Simulation summary

near-interface O vacancy in GeO$_{2}$/Ge(001), 0.4 Å into the amorphous GeO2 from interface 1, at a site bonded to 2 Ge | r²SCAN (remark: one site in one model; shallow levels aren't counted) | q for all E$_{F}$ within the Ge band gap: 0.00 e